Calculated properties

compound; space group; system; method; result
α-Al2O3; -; substitutional Co impurity at the Al site, charge -1, spin 3/2, about C3 symmetry; PBEsol on HSE06 geometries; "summed spin population Σρ(Al) 0.02 electrons; summed spin population Σρ(Co) 2.56 electrons; summed spin population Σρ(O) 0.43 electrons"
wurtzite AlN; P63mc; Sc on Al's site next to interstitial N, charge +2, spin 1/2, about Cs symmetry; HSE06 hybrid DFT; "summed spin population Σρ(Al) 0.07 electrons; summed spin population Σρ(N) 0.91 electrons; summed spin population Σρ(Sc) 0.02 electrons"